Compound & Space group & System & Functional & Remark & Result \\
\hline
orthorhombic PtCa₂Si₃(012) surface & Fmmm & - & r2SCAN & - & surface energy 1.06 J/m² \\
tetragonal W₁₈Ta₄SbP & P4mm & - & r2SCAN & - & atomic volume 16.4 Å³/atom \\
tetragonal TaCu₅La₂Ba₄O₁₄ & P4/mbm & - & PBEsol & - & density 7.04 g cm⁻³; ΔE vs. competing phases -2 meV atom⁻¹; electronic density of states at the Fermi level N(E_F) 0.26 per eV per atom \\
rhombohedral Bi₃CaBa₆KTe₃ & R3 & - & r2SCAN+rVV10 & - & ΔE vs. competing phases 44 meV atom⁻¹ \\
orthorhombic FeZrGe₂ & Pbam & - & r2SCAN & - & shear modulus of elasticity 80 GPa; modulus of elasticity in tension 200 GPa \\
orthorhombic W₃Ta & Cmcm & - & r2SCAN & - & atomic volume 16.3 Å³/atom \\
tetragonal AlCu₁₄Sc(101) surface & P4/mmm & - & r2SCAN & - & non-dissociative NH₃ adsorption energy with the r2SCAN functional -1.27 eV \\
hexagonal BiSrBaLiSe & P6₃mc & - & r2SCAN & - & E_f -1.54 eV atom⁻¹ \\
orthorhombic MoSn₁₅Ti₈O₄₈ & Cmm2 & - & HSE06 & - & density 6.12 g cm⁻³ \\
orthorhombic OsV₁₅B₁₆ & Pmm2 & dilute Os solute & r2SCAN & - & dissolution energy of the dopant 0.20 eV; dopant solution energy at the solubility limit 0.20 eV; solute misfit volume ΔV 1.2 Å^3; vacancy–solute binding energy E_b 0.90 eV \\
trigonal Ta₁₆CsC₈P₄Se₈ & P3m1 & - & r2SCAN & - & incompressibility 63 GPa \\
tetragonal HfMgN₂ & I4₁/amd & - & r2SCAN+rVV10 & - & atomic volume 11.1 Å³/atom \\
monoclinic MoNbInO₇(100) surface & P2₁/m & - & band alignment in G0W0 (on r2SCAN's bands) & about 2.1 eV less on a face of like energy & IP (G0W0) 10.04 eV; one-shot GW electron affinity at the most stable facet 6.00 eV \\
cubic InCuIrY(210) surface & F4̄3m & - & r2SCAN & - & electron work function 3.79 eV \\
triclinic Sn₆TiGa₁₆NiO₄₀ & P1 & - & r2SCANh & - & atomic volume 11.6 Å³/atom \\
Pt5Ag & Pmmn & - & r2SCAN & - & incompressibility 223 GPa \\